At the r²SCAN on HSE06 geometries level, the Au_Si–Se_Si center in diamond cubic Si (charge +1, spin 1, about C3v symmetry, nucleus: Si with 4 Si at 2.35 to 2.36 Å, 7.71 Å from the atom with the most spin, mean of 6 alike) (remark: the ground state is unsure) shows a net unpaired spin inside the atomic Voronoi polyhedron of 0.016 electrons.
At the HSE06 level, Cr on Mg's site in MgO [Fm-3m] (charge 0, spin 2, about D4h symmetry, nucleus: Cr with 6 O at 2.07 to 2.20 Å, part of the defect and with the most spin) shows a net unpaired spin inside the atomic Voronoi polyhedron of 3.662 electrons, an integrated s spin density inside the atomic PAW sphere of 0.023 electrons, a local p-channel spin population (PAW-sphere projection) of 0.024 electrons and an integrated d spin density inside the atomic PAW sphere of 3.594 electrons.
At the DD-PBE0 on HSE06 geometries level, the Ti_Hf–H_i center in ferroelectric orthorhombic HfO2 (charge -2, spin 1/2, about C1 symmetry, nucleus: Ti with 7 O at 2.08 to 2.47 Å, part of the defect and with the most spin) (remark: the electron may be partly the host's own) shows a net unpaired spin inside the atomic Voronoi polyhedron of 0.916 electrons.
According to r²SCAN on HSE06 geometries, S on C's site next to S on C's site in C [Fd-3m] (charge -1, spin 1/2, about Cs symmetry, nucleus: C with 3 C at 1.50 to 1.52 Å and 1 S at 1.78 Å, 1.78 Å from the atom with the most spin, mean of 2 alike) has a net unpaired spin inside the atomic Voronoi polyhedron of 0.037 electrons.